Computed values

[RPBE at r²SCAN's lattice] cubic Sc2O3 [Ia-3], Al on Sc's site next to N on O's site, charge 0, C1 symmetry, atom: the defect's N, with 1 Al, 3 Sc and 2 O as neighbours: single-atom (Einstein) wavenumber (stiffest axis, with all other atoms held) = 564 cm-1
[HSE06 at r²SCAN's lattice] monoclinic zirconium dioxide, lithium incorporated on the zirconium sublattice (Li_Zr), charge -3, C1 symmetry, atom: the defect's Li, with 4 O as neighbours: single-atom (Einstein) wavenumber (stiffest axis, with all other atoms held) = 383 cm-1
[r2SCAN meta-GGA] 4H-silicon carbide [P63mc], pair made of fluorine in an interstitial position and boron incorporated on the carbon sublattice (F_i–B_C), 4H polytype, charge +4, Cs symmetry, atom: the defect's B, with 3 C and 3 Si as neighbours: single-atom (Einstein) wavenumber (stiffest axis, with all other atoms held) = 585 cm-1, single-atom (Einstein) wavenumber (middle axis, with all other atoms held) = 537 cm-1, single-atom (Einstein) wavenumber (softest axis, with all other atoms held) = 464 cm-1, single-atom (Einstein) wavenumber (stiffest axis, with all other atoms held, 96-site cell, one k-point) = 579 cm-1
[PBEsol at r²SCAN's lattice] sinoite (disilicon dinitride oxide), pair made of fluorine incorporated on the oxygen sublattice and aluminum incorporated on the silicon sublattice (F_O–Al_Si), charge 0, C1 symmetry, atom: the defect's Al, with 3 N and 1 F as neighbours: single-atom (Einstein) wavenumber (stiffest axis, with all other atoms held) = 570 cm-1
[r2SCAN meta-GGA] theta-aluminum oxide, pair made of silicon incorporated on the aluminum sublattice and silicon incorporated on the aluminum sublattice (Si_Al–Si_Al), charge -2, Cs symmetry, atom: the defect's Si with the shorter distance to its nearest O, with 3 O and 1 Si as neighbours: single-atom (Einstein) wavenumber (stiffest axis, with all other atoms held) = 624 cm-1, single-atom (Einstein) wavenumber (middle axis, with all other atoms held) = 573 cm-1, single-atom (Einstein) wavenumber (softest axis, with all other atoms held) = 567 cm-1
[r2SCAN meta-GGA] wurtzite AlN [P63mc], Si on Al's site next to a vacancy of Al, charge +1, C1 symmetry, atom: the defect's Si, with 4 N as neighbours (remark: the ground state's spin is unsure): single-atom (Einstein) wavenumber (stiffest axis, with all other atoms held) = 568 cm-1, single-atom (Einstein) wavenumber (middle axis, with all other atoms held) = 537 cm-1, single-atom (Einstein) wavenumber (softest axis, with all other atoms held) = 522 cm-1
[r2SCAN meta-GGA] hafnon (hafnium silicate), pair made of aluminum incorporated on the silicon sublattice and aluminum incorporated on the silicon sublattice (Al_Si–Al_Si), charge 0, C1 symmetry, atom: the defect's O, with 1 O, 1 Al and 2 Hf as neighbours: single-atom (Einstein) wavenumber (stiffest axis, with all other atoms held) = 644 cm-1, single-atom (Einstein) wavenumber (middle axis, with all other atoms held) = 606 cm-1, single-atom (Einstein) wavenumber (softest axis, with all other atoms held) = 339 cm-1
[r2SCAN meta-GGA] rutile tin dioxide [P42/mnm], carbon incorporated on the oxygen sublattice (C_O), charge -1, C2v symmetry, atom: the defect's C, with 3 Sn as neighbours: single-atom (Einstein) wavenumber (stiffest axis, with all other atoms held) = 877 cm-1, single-atom (Einstein) wavenumber (middle axis, with all other atoms held) = 695 cm-1, single-atom (Einstein) wavenumber (softest axis, with all other atoms held) = 324 cm-1
[r2SCAN meta-GGA] cubic Y2O3 [Ia-3], N on O's site next to a vacancy of O, charge +1, C1 symmetry, atom: the defect's N, with 4 Y as neighbours: single-atom (Einstein) wavenumber (stiffest axis, with all other atoms held) = 619 cm-1, single-atom (Einstein) wavenumber (middle axis, with all other atoms held) = 452 cm-1, single-atom (Einstein) wavenumber (softest axis, with all other atoms held) = 314 cm-1
[RPBE at r²SCAN's lattice] diamond (carbon), substitutional oxygen dopant (O_C), charge -2, Cs but nearly C2v symmetry, atom: the defect's O, with 2 C as neighbours: single-atom (Einstein) wavenumber (stiffest axis, with all other atoms held) = 908 cm-1
[r2SCAN meta-GGA] gallium nitride, pair made of magnesium incorporated on the gallium sublattice and iron incorporated on the gallium sublattice (Mg_Ga–Fe_Ga), charge 0, Cs symmetry, atom: the defect's Mg, with 4 N as neighbours: single-atom (Einstein) wavenumber (stiffest axis, with all other atoms held) = 412 cm-1, single-atom (Einstein) wavenumber (middle axis, with all other atoms held) = 385 cm-1, single-atom (Einstein) wavenumber (softest axis, with all other atoms held) = 348 cm-1
[RPBE at r²SCAN's lattice] monoclinic hafnia, pair made of yttrium incorporated on the hafnium sublattice and sulfur incorporated on the oxygen sublattice (Y_Hf–S_O), charge +3, at a 3-fold site of O, C1 symmetry, atom: the defect's S, with 3 O, 3 Hf and 1 Y as neighbours (remark: the structure may be metastable in r2SCAN; may depend on the cell's size and k-points): single-atom (Einstein) wavenumber (stiffest axis, with all other atoms held) = 469 cm-1